Within HSE06, RuCo2NiSi8 (space group P4/mmm) (+3% biaxial strain in the (001) plane, other dimensions held) is found to have a density of states within about 0.4 eV of the Fermi level of 0.287 states/eV per atom.

Within r2SCAN, NaCaLuH6 (space group P-6) (-1% biaxial strain in the (0001) plane) (remark: without LO-TO splitting) is found to have a top optical phonon of 1273 cm⁻¹.

scheelite CaWO4 was studied in RS-DDH, where its calculated band gap equals 6.69 eV.

NbRuSi2 (space group P4/nmm) was studied in PBEsol (remark: without LO-TO splitting), where its top optical phonon equals 378 cm⁻¹.